Simulation summary

* β-zinc diphosphide, chlorine substitutional on phosphorus (Cl_P) (site 3 of 4), 1 in 16: hybrid DFT (HSE06) (remark: doubtful: it includes the strain energy of another functional's geometry) substitutional energy 0.75 eV
* CaRhAl5 (P4/mmm), sodium substitutional on calcium (Na_Ca), 1 in 4: hybrid DFT (HSE06) substitutional energy 1.50 eV
* Ga3AlP3Sb (Amm2), zinc substitutional on aluminum (Zn_Al), 1 in 4: SevenNet-l3i5 (machine-learned potential) substitutional energy 0.33 eV
* Hf4TiC2N3 (Immm), chlorine substitutional on carbon (Cl_C), 1 in 6: DFT (PBEsol) substitutional energy 2.30 eV
* KInBr3 (P-3), silicon substitutional on indium (Si_In) (site 2 of 2), 1 in 8: SevenNet-0 (machine-learned potential) substitutional energy 0.81 eV
* In5Al2P7 (P1), Cd substituting for In (site 3 of 5), 1 in 10: DFT-LDA (remark: doubtful: it includes the strain energy of another functional's geometry) substitutional energy 1.02 eV
* kesterite copper zinc germanium sulfide, rhodium substitutional on copper (Rh_Cu) (site 1 of 2), 1 in 10: MACE-MPA-0 (machine-learned potential) substitutional energy 1.26 eV
* Nb4SnC2P (P-6m2), indium substitutional on tin (In_Sn), 1 in 4: r²SCAN+SOC substitutional energy -0.16 eV
* Hf3TiS4Se4 (P-3m1), chlorine substitutional on sulfur (Cl_S) (site 2 of 2), 1 in 12: r²SCAN+rVV10 substitutional energy -0.01 eV
* In4As3Sb (I-42m), phosphorus substitutional on arsenic (P_As) (site 2 of 2), 1 in 12: N12 substitutional energy 0.07 eV
* CaPtSb (Pnma), silicon substitutional on antimony (Si_Sb), 1 in 8: vdW-DF (remark: doubtful: it includes the strain energy of another functional's geometry) substitutional energy -0.32 eV
* eulytine-type bismuth germanate, silver substitutional on germanium (Ag_Ge), 1 in 6: DFT-LDA (remark: doubtful: it includes the strain energy of another functional's geometry) substitutional energy 7.23 eV